First-principles data

crystal, symmetry, functional, remark, enthalpy of mixing ΔH_mix from the R3m end members GeTe and SnTe [meV atom⁻¹]
SnGe₃Te₄, "R3m, rhombohedral", DFT-PBE, doubtful: it includes the strain energy of another functional's geometry, 19.01